## beta-Ga2O3 (C2/m), Te on O's site, on the O site with 3 Ga neighbours at a mean 1.91 Å, net spin 0 μB at charge +2 and 1 μB at charge +1
DD-r²SCAN results
remark: a lower electronic state was found; one charge is never the lowest (negative U); one vibration describes it poorly; such barriers missed their lab check, and real ones can be far lower
Marcus capture barrier (electron capture at charge +2): 0.05 eV

## α-quartz SiO2 (P3221), Pb on Si's site, net spin 0 μB at charge 0 and 1 μB at charge -1
HISS results
remark: other motions may carry the capture; such barriers missed their lab check, and real ones can be far lower
Marcus capture barrier (electron capture at charge 0): 0.48 eV

## monoclinic hafnia, (N_O–H_i) defect complex, O site in a shell of 4 Hf, mean radius 2.20 Å, charge states -1 and -2 with net moments of 1 μB and 0 μB respectively, the -1 state being metastable
r2SCAN results
remark: one charge is never the lowest (negative U); the pair isn't bound at some charges; the host also self-traps holes; such barriers missed their lab check, and real ones can be far lower
Marcus capture barrier (hole capture at charge -2): 0.03 eV

## HfZrO4 (HZO) (Pc), point defect V_O, O site, CN = 2 Hf + 1 Zr, ⟨d⟩ = 2.11 Å, M = 0 μB (q = +2) and 1 μB (q = +1)
DD-r²SCAN results
remark: such barriers missed their lab check, and real ones can be far lower
Marcus capture barrier (electron capture at charge +2): 0.22 eV

## baddeleyite (zirconium dioxide), point defect Re_Zr, net magnetization 2 μB (q = +1), 3 μB (q = 0)
r2SCAN results
remark: a lower electronic state was found; such barriers missed their lab check, and real ones can be far lower
Marcus capture barrier (electron capture at charge +1): 0.02 eV

## beta-silicon nitride, point defect Bi_Si, spin-polarized, total moment 1 μB at charge state 0 and 0 μB at charge state -1, not the lowest-energy structure but a metastable one at charge state -1
DD-r²SCAN results
remark: one charge is never the lowest (negative U); such barriers missed their lab check, and real ones can be far lower
Marcus capture barrier (electron capture at charge 0): 1.92 eV
Marcus capture barrier (hole capture at charge -1): 1.61 eV

## 4H-SiC (P63mc), Co on Si's site, on the hexagonal site of Si, net spin 1 μB at charge 0 and 2 μB at charge -1, in a metastable form at charge -1
r2SCAN results
remark: such barriers missed their lab check, and real ones can be far lower
Marcus capture barrier (electron capture at charge 0): 0.78 eV
Marcus capture barrier (hole capture at charge -1): 0.65 eV

## wurtzite gallium(III) nitride (P63mc), (F_N–V_Ga) defect complex, net magnetization 1 μB (q = +2), 2 μB (q = +1)
HSE06 results
remark: the spin is unsure; may be a broken-symmetry spin state; other motions may carry the capture; such barriers missed their lab check, and real ones can be far lower
Marcus capture barrier (electron capture at charge +2): 2.20 eV

## diamond-cubic Ge (Fd-3m), Ir on Ge's site, net spin 0 μB at charge +1 and 1 μB at charge 0
HISS results
remark: the carrier changes its orbital on the way; such barriers missed their lab check, and real ones can be far lower
Marcus capture barrier (electron capture at charge +1): 0.58 eV
classical capture barrier from the configuration-coordinate curves (hole capture at charge 0): 0.12 eV
Marcus capture barrier (hole capture at charge 0): 0.12 eV

## c-indium(III) oxide, point defect Li_In, In site, CN = 6 (O), d_avg = 2.19 Å, M = 1 μB (q = +1), 0 μB (q = 0)
r2SCAN results
remark: the same atoms are lower as another defect; from an extrapolated curve; such barriers missed their lab check, and real ones can be far lower
Marcus capture barrier (electron capture at charge +1): 0.00 eV

## sapphire (aluminum oxide), point defect Os_Al, net magnetization 2 μB (q = +3), 3 μB (q = +2)
r2SCAN results
remark: one charge would lose its carrier to a band; from an extrapolated curve; such barriers missed their lab check, and real ones can be far lower
Marcus capture barrier (hole capture at charge +2): 0.39 eV

## InGaZnO4 (IGZO) (P2/m), (V_O–H_i) defect complex, cations ordered, O site, first shell of 3 In + 1 Zn with mean distance 2.12 Å, m_tot = 1 μB at q = +2 and 0 μB at q = +1, metastable (not lowest-energy) state at q = +1
DD-r²SCAN results
remark: one charge is never the lowest (negative U); the pair isn't bound at some charges; one vibration describes it poorly; such barriers missed their lab check, and real ones can be far lower
Marcus capture barrier (electron capture at charge +2): 0.00 eV
classical capture barrier from the configuration-coordinate curves (hole capture at charge +1): 0.75 eV
Marcus capture barrier (hole capture at charge +1): 0.66 eV